r2SCAN+rVV10 predicts that BaPdSb2 [Cmcm, no. 63] has a bulk modulus of 63 GPa.